Computed values

1. Hf1 O4 Si1 (I4_1/amd, No. 141), La–Ti defect pair (La_Hf–Ti_Hf), charge -1, atom: O with 1 Si at 1.62 Å, 1 Ti at 2.03 Å and 1 La at 2.34 Å, 2.0 Å from the defect: r²SCAN ΔSCF (remark: such values missed their lab check) core-level O 1s binding-energy shift (relative to the perfect crystal) -0.71 eV, initial-state part of the O 1s shift (relative to the perfect crystal) -0.47 eV, final-state (screening) part of the O 1s shift (relative to the perfect crystal) -0.24 eV
2. amorphous Al2O3 on amorphous InGaZnO4, O atom (bonded to 3 Al at 1.81 to 1.98 Å; 4.8 Å from the defect's centre; 1.0 Å into the amorphous Al2O3 from the interface) at an O vacancy (charge 0; 2.0 Å into the amorphous Al2O3 from the interface) in a stack: HSE06 ΔSCF (remark: atoms' shifts narrowly missed their lab check; one small model of the interface; includes a wider rearrangement of the stack) core-level O 1s binding-energy shift (relative to the mean line inside the amorphous Al2O3 without the defect) 0.61 eV
3. amorphous In-Ga-Zn oxide (In:Ga:Zn = 3:1:2), O atom (of a hydroxyl; neighbours Zn at 1.88 Å (which has 4 O), Zn at 1.97 Å (5 O); H at 0.972 Å; 0.97 Å from the defect) at interstitial H (charge +1; as a hydroxyl; nearest metals Zn at 2.3 Å, Zn at 2.5 Å, Zn at 2.8 Å, Ga at 3.1 Å and Zn at 3.1 Å): r²SCAN ΔSCF (remark: a learned potential made the glass; without the cell's charged background, about 0.2 eV higher per unit of positive charge) core-level O 1s binding-energy shift (relative to its element's mean in the defect-free film) 1.38 eV
4. bare (110)-oriented tantalum surface, O atom (bonded to 3 Ta of the surface; one of 2 alike) of reacted O2 (split into 2 × O (on Ta)), adsorbate coverage of 0.81 per nm²: RPBE ΔSCF on r²SCAN+rVV10 geometries (remark: not checked against measurements; other products may be lower) core-level O 1s binding-energy shift (relative to O bonded to 2 H in gaseous H2O, after adding the adsorbate-free surface's work function) -4.62 eV
5. β-Ga2O3(-201) capped with amorphous Al2O3, O atom (bonded to 3 Al at 1.75 to 1.89 Å; 4.4 Å from the defect's centre; 1.0 Å into the amorphous Al2O3 from the interface) at an O vacancy (charge +2; 1.0 Å into the amorphous Al2O3 from the interface) in a stack: PBEsol ΔSCF on HSE06 geometries (remark: atoms' shifts narrowly missed their lab check; one small model of the interface; the glass has partly ordered) core-level O 1s binding-energy shift (relative to the same atom without the defect) 1.35 eV, initial-state part of the O 1s shift (relative to the same atom without the defect) 0.98 eV, final-state (screening) part of the O 1s shift (relative to the same atom without the defect) 0.37 eV
6. a-In–Ga–Zn–O with cation ratio In:Ga:Zn = 1:4:1, O atom (neighbours Ga at 1.83 Å (which has 4 O), Ga at 1.97 Å (5 O), In at 2.16 Å (5 O); 3.82 Å from the defect) at an O vacancy (charge 0; the missing O was bonded to 1 Ga and 2 Zn; nearest metals Zn at 1.5 Å, Ga at 1.7 Å, Zn at 1.9 Å, Ga at 3.2 Å and In at 3.6 Å): r²SCAN ΔSCF (remark: not checked against measurements; a learned potential made the glass; includes a lasting rearrangement of the glass) core-level O 1s binding-energy shift (relative to its element's mean in the defect-free film) -0.22 eV
7. a-In–Ga–Zn–O with cation ratio In:Ga:Zn = 1:3:6, O atom (neighbours Ga at 1.90 Å (which has 4 O), Zn at 2.02 Å (4 O), In at 2.10 Å (5 O), Zn at 2.41 Å (5 O); 2.47 Å from the defect) at an O vacancy (charge 0; the missing O was bonded to 1 In, 1 Ga and 2 Zn; nearest metals Zn at 1.6 Å, Zn at 1.7 Å, In at 2.2 Å, Ga at 2.4 Å and Zn at 2.8 Å): LAK ΔSCF on r²SCAN geometries (remark: not checked against measurements; a learned potential made the glass) core-level O 1s binding-energy shift (relative to its element's mean in the defect-free film) -0.15 eV
8. amorphous gallium zinc oxide with an atomic Ga:Zn ratio of 1:2, random atom, undefected: HSE06 ΔSCF on r²SCAN geometries (remark: not checked against measurements; a learned potential made the glass) core-level O 1s binding-energy shift (relative to its element's mean in the defect-free film, highest of 56 sites) 1.09 eV, scatter (1σ) of the core-level O 1s binding-energy shift (over 56 sites) 0.44 eV, core-level O 1s binding-energy shift (relative to its element's mean in the defect-free film, mean over the 12 sites where it's bonded to 2 Ga and 1 Zn) 0.10 eV, core-level O 1s binding-energy shift (relative to its element's mean in the defect-free film, mean over the 5 sites where it's bonded to 2 Ga and 2 Zn) 0.29 eV, core-level O 1s binding-energy shift (relative to its element's mean in the defect-free film, mean over the 11 sites where it's bonded to 1 Ga and 2 Zn) -0.35 eV, core-level O 1s binding-energy shift (relative to its element's mean in the defect-free film, mean over the 18 sites where it's bonded to 1 Ga and 3 Zn) 0.15 eV
9. amorphous In-Zn oxide (In:Zn = 1:3), O atom (of those within 4 Å) whose 1s level changes most at an O vacancy holding one H (charge -1; with two electrons trapped on metals): LAK ΔSCF on r²SCAN geometries (remark: not checked against measurements; a learned potential made the glass; without the cell's charged background, about 0.2 eV higher per unit of positive charge; most sites may ionize in a larger cell; some sites aren't minima in HSE06; some sites include a lasting rearrangement of the glass; most sites are probably less stable than at charge +1) core-level O 1s binding-energy shift (relative to its element's mean in the defect-free film, mean over the 3 sites where it's bonded to 3 Zn) -0.76 eV, core-level O 1s binding-energy shift (relative to its element's mean in the defect-free film, mean over the 5 sites where it's bonded to 4 Zn) -0.26 eV
10. bilayer of a-HfO2 on top of a-Al2O3, O atom (bonded to 1 H at 1.01 Å, 1 Al at 1.84 Å and 1 Hf at 2.09 Å; bonded to the added H; 0.4 Å into the amorphous HfO2 from the interface) at interstitial H (charge +1; 0.6 Å into the amorphous HfO2 from the interface) in a stack: HSE06 ΔSCF (remark: atoms' shifts narrowly missed their lab check; one small model of the interface; includes a wider rearrangement of the stack) core-level O 1s binding-energy shift (relative to the mean line inside the amorphous HfO2 without the defect) 2.16 eV
11. m-ZrO2, Ca–vacancy defect pair (Ca_Zr–V_O), charge -2, on the O site with 3 Zr at 2.05 to 2.16 Å, atom: O with 2 Zr at 1.96 to 2.07 Å and 1 Ca at 2.20 Å, 2.2 Å from the defect: r²SCAN ΔSCF (remark: such values missed their lab check) core-level O 1s binding-energy shift (relative to the same site in the perfect crystal) -0.76 eV, core-level O 1s binding-energy shift (relative to the mean over O's sites in the perfect crystal) -0.99 eV, initial-state part of the O 1s shift (relative to the same site in the perfect crystal) -0.79 eV, final-state (screening) part of the O 1s shift (relative to the same site in the perfect crystal) 0.03 eV
12. a-Al2O3 between two TiN(001) contacts (5.2 extra O/nm²), added O atom (bonded to 6 Ti at 2.17 to 2.21 Å; 4.3 Å into the electrode from the electrode's outer plane) at O on N's site (4.3 Å into the electrode from the electrode's outer plane) in a stack: r²SCAN ΔSCF (remark: atoms' shifts narrowly missed their lab check; one small model of the interface; the stack has a lower, rebuilt form; the shift's zero is unsure by a few tenths of an eV; includes this model's interface dipole) core-level O 1s binding-energy shift (relative to the mean line 3 to 5.5 Å from the metal in the amorphous Al2O3 without the defect) 0.81 eV
13. amorphous indium gallium oxide with an atomic In:Ga ratio of 1:5, O atom (of a hydroxyl; neighbours Ga at 1.88 Å (which has 3 O), Ga at 1.90 Å (4 O); H at 1.013 Å; 1.01 Å from the defect) at an O vacancy holding two H (charge +2; as one H on metal and a hydroxyl; the missing O was bonded to 1 In and 2 Ga; nearest metals Ga at 1.8 Å, Ga at 1.9 Å, In at 2.5 Å, Ga at 3.2 Å and Ga at 3.6 Å): r²SCAN ΔSCF (remark: a learned potential made the glass; without the cell's charged background, about 0.2 eV higher per unit of positive charge) core-level O 1s binding-energy shift (relative to its element's mean in the defect-free film) 1.52 eV
14. amorphous In-Ga-Zn oxide (In:Ga:Zn = 1:1:2), O atom (of a hydroxyl; neighbours In at 2.18 Å (which has 6 O), In at 2.19 Å (6 O); H at 0.967 Å; 0.97 Å from the defect) at an O vacancy holding two H (charge +2; as one H on metal and a hydroxyl; the missing O was bonded to 1 Ga and 2 Zn; nearest metals Ga at 1.9 Å, Zn at 2.0 Å, Zn at 2.5 Å, Ga at 3.3 Å and Zn at 3.4 Å): HSE06 ΔSCF on r²SCAN geometries (remark: a learned potential made the glass; without the cell's charged background, about 0.2 eV higher per unit of positive charge) core-level O 1s binding-energy shift (relative to its element's mean in the defect-free film) 1.16 eV
15. alpha-Al2O3 (R-3c), Ca on Al's site next to Zr on Al's site, charge 0, atom: O with 2 Al at 1.84 to 1.86 Å, 1 Zr at 2.08 Å and 1 Ca at 2.36 Å, 2.1 Å from the defect: HSE06 ΔSCF on r²SCAN geometries (remark: such values missed their lab check) core-level O 1s binding-energy shift (relative to the perfect crystal) -0.42 eV
16. amorphous indium zinc oxide with an atomic In:Zn ratio of 1:5, O atom (of a hydroxyl; neighbours Zn at 2.01 Å (which has 4 O), Zn at 2.14 Å (4 O), In at 2.49 Å (6 O); H at 0.976 Å; 0.98 Å from the defect) at interstitial H (charge +1; as a hydroxyl; nearest metals Zn at 2.4 Å, Zn at 2.4 Å, Zn at 2.6 Å, Zn at 2.6 Å and In at 2.7 Å): HSE06 ΔSCF on r²SCAN geometries (remark: a learned potential made the glass; without the cell's charged background, about 0.2 eV higher per unit of positive charge) core-level O 1s binding-energy shift (relative to its element's mean in the defect-free film) 1.95 eV